DFT results

Compound & Symmetry & Theory & Result \\
\hline
tetragonal CuHoSb$_{2}$ & P4/nmm & r²SCAN & bare plasma frequency ω$_{pl}$ 5.07 eV; root-mean-square Fermi velocity 8.72 ×10⁵ m/s; ρλ 19.3 ×10⁻¹⁶ Ω m²; lowest plasma frequency ω$_{p}$ 2.33 eV; maximum plasma energy ħω_p 5.99 eV; ρ$_{0λ}$ along the best axis 14.5 ×10⁻¹⁶ Ω m² \\
tetragonal BiAg$_{3}$Se$_{4}$ & I$\bar{4}$2m & r2SCAN+rVV10 & C$_{11}$ 58.4 GPa; C$_{12}$ 49.9 GPa; C$_{13}$ 49.7 GPa; C$_{33}$ 57.5 GPa; C$_{44}$ 13.0 GPa; C$_{66}$ 12.2 GPa \\